Calculated properties

MACE-MPA-0 (machine-learned potential) gives AlPOTe3 [P1] a shear modulus (VRH average) of 8.69 GPa, a Young's modulus E in the Hill approximation of 22.56 GPa, a highest Γ-point phonon frequency of the simulation cell of 876.4 cm^-1, a ν_VRH of 0.298, a polycrystalline P-wave velocity of 2.664 km/s and a S-wave velocity of the polycrystalline material of 1.428 km/s.
MACE-MPA-0 (machine-learned potential) gives Al3GaSc2 [R-3m] a shear modulus (VRH average) of 65.85 GPa, a Young's modulus E in the Hill approximation of 161.1 GPa, an elastic modulus C11 of 181.1 GPa, an elastic modulus C12 of 50.67 GPa, an elastic modulus C13 of 55.34 GPa and an elastic modulus C33 of 189.9 GPa.
PET-OMAD-S (machine-learned potential) predicts that HfZr3H8 [I4/mmm] has a shear modulus (VRH average) of 24.44 GPa, a Young's modulus E in the Hill approximation of 69.21 GPa, an elastic modulus C11 of 169.8 GPa, an elastic modulus C12 of 133.6 GPa, an elastic modulus C13 of 122.4 GPa and an elastic modulus C33 of 147.3 GPa.
DFT (PBEsol) gives Cd3STeSe [Cm] a shear modulus (VRH average) of 15.31 GPa, a Young's modulus E in the Hill approximation of 41.64 GPa, a highest Γ-point phonon frequency of the simulation cell of 264.9 cm^-1, a formation energy referenced to the P3m1 phases of Cd3STe2 and Cd3SSe2 of 3.920 meV/atom, a ν_VRH of 0.360 and a polycrystalline P-wave velocity of 3.561 km/s.
PET-OMat-S (machine-learned potential) gives Co8Sn [I4/mmm] a shear modulus (VRH average) of 77.17 GPa, a Young's modulus E in the Hill approximation of 199.8 GPa, an elastic modulus C11 of 264.6 GPa, an elastic modulus C12 of 100.8 GPa, an elastic modulus C13 of 122.3 GPa and an elastic modulus C33 of 238.2 GPa.
PET-OMat-S (machine-learned potential) gives Ga4Sn [C2/m] (remark: doubtful: it relaxed to a cell whose proportions differ from the given one's by over 8%) a shear modulus (VRH average) of 5.35 GPa, a Young's modulus E in the Hill approximation of 15.39 GPa, a ν_VRH of 0.439, a polycrystalline P-wave velocity of 2.853 km/s, a S-wave velocity of the polycrystalline material of 0.943 km/s and an elastic-constant Debye temperature T_D of 114.1 K.
DFT (PBEsol) predicts that AlGa2PSb2 [P3m1] has a shear modulus (VRH average) of 34.99 GPa, a Young's modulus E in the Hill approximation of 88.08 GPa, an elastic modulus C11 of 113.3 GPa, an elastic modulus C12 of 37.56 GPa, an elastic modulus C13 of 30.69 GPa and an elastic modulus C33 of 122.7 GPa.
MACE-MPA-0 (machine-learned potential) gives Al3PdCa3Ge2 [P-62m] a shear modulus (VRH average) of 40.77 GPa, a Young's modulus E in the Hill approximation of 100.8 GPa, an elastic modulus C11 of 104.0 GPa, an elastic modulus C12 of 40.22 GPa, an elastic modulus C13 of 39.90 GPa and an elastic modulus C33 of 128.4 GPa.
PET-MAD-S 1.6 (machine-learned potential) predicts that Cd3MgTe2S2 [Fmm2] has a shear modulus (VRH average) of 15.10 GPa, a Young's modulus E in the Hill approximation of 40.87 GPa, a highest Γ-point phonon frequency of the simulation cell of 315.0 cm^-1, a formation energy referenced to the I-42m phases of MgCd3Te4 and MgCd3S4 of 41.54 meV/atom, a ν_VRH of 0.353 and a polycrystalline P-wave velocity of 3.722 km/s.
DFT (PBEsol) predicts that AuRbCs3I2Cl [Pm] has a shear modulus (VRH average) of 5.14 GPa, a Young's modulus E in the Hill approximation of 13.34 GPa, a highest Γ-point phonon frequency of the simulation cell of 103.8 cm^-1, a formation energy referenced to the P2/m phases of Rb4AuI2Cl and Cs4AuI2Cl of 2.963 meV/atom, a ν_VRH of 0.298 and a polycrystalline P-wave velocity of 2.051 km/s.
SevenNet-0 (machine-learned potential) predicts that Ni6Pt2PdMn3 [C2/m] has a shear modulus (VRH average) of 54.93 GPa, a Young's modulus E in the Hill approximation of 144.7 GPa, a highest Γ-point phonon frequency of the simulation cell of 239.2 cm^-1, a formation energy referenced to the P4/mmm phases of MnPtNi2 and MnPdNi2 of -5.358 meV/atom, a ν_VRH of 0.318 and a polycrystalline P-wave velocity of 4.278 km/s.
DFT (PBEsol) predicts that Ca3Zn2P4 [C2/m] has a shear modulus (VRH average) of 42.19 GPa, a Young's modulus E in the Hill approximation of 104.2 GPa, a highest Γ-point phonon frequency of the simulation cell of 418.0 cm^-1, a ν_VRH of 0.235, a polycrystalline P-wave velocity of 5.879 km/s and a S-wave velocity of the polycrystalline material of 3.461 km/s.